formula	space group	system	method	frequency ω at which the normalized cumulative κ_L of 100 nm grains reaches 50% [cm-1]	frequency ω at which the normalized cumulative κ_L of 100 nm grains reaches 90% [cm-1]
Ti6Ge5	No. 72	T = 600 K	r²SCAN	83	214
CrSb2S6	No. 12	T = 300 K	r2SCAN+rVV10	65	135
Sc2P3N7	No. 113	T = 600 K	r²SCAN	118	539
CuGaSe2	No. 156	T = 300 K	r²SCAN	50	104
Sc4In2O9	No. 165	T = 300 K	r²SCAN	84	229
Ba3YIrO6	R-3c	at 300 K	r²SCAN	73	190
Zn3BeTe4	No. 121	T = 300 K	r2SCAN+rVV10	54	100
Ba2GaSbO6	No. 225	T = 300 K	r²SCAN	101	333
Mg2OS	No. 59	T = 300 K	r²SCAN	168	406
DyTiO3Cl	C2/m	at 600 K	r²SCAN	70	405
Mg2Co3CrS8	R-3m	at 600 K	r²SCAN	89	236
Cu2B2SeS3	C2	at 600 K	r²SCAN	60	213
Mg7FeSi4O16	No. 2	T = 300 K	r2SCAN+U	120	261
SrMnSeO6	P312	at 600 K	r2SCAN+U	99	360
Ba2La2Mn4O11	No. 65	T = 600 K	r2SCAN+U	66	361
Ba2Nb2O7	No. 36	T = 300 K	r²SCAN	96	347